PSeCl (space group P21/m) by rVV10 -> calculated band gap 0.5 eV
Ti3ZnO (space group P6_3/mmc) by PBEsol -> calculated band gap 0.0 eV